Calculated properties

Task: estimate the r2SCAN+rVV10 result for the etch step *Ga + *OH + HF(g) + H2O(g) → *Ga-F + H2O(g) + H2O(g) (HF turning OH into H2O, with H2O as the proton's relay) on GaN(0001) surface with 3/4 ML OH and 1/4 ML H2O atop the surface Ga atoms (1.05 nm² slab cell) (remark: other bonds change too; the polar slab has an unscreened field; the surface is metastable, as it has a lower form).
Answer: ΔZPE of activation from the adsorbed state -0.05 eV and ΔZPE for co-adsorbing both reactant molecules prior to reaction 0.25 eV